Calculated properties

According to r2SCAN+rVV10, trigonal GeSb₂Te₄ has a calculated bandgap of 0.33 eV.
At the r2SCAN+rVV10 level, Ag3SbTe3 (Cc) shows a calculated bandgap of 0.51 eV.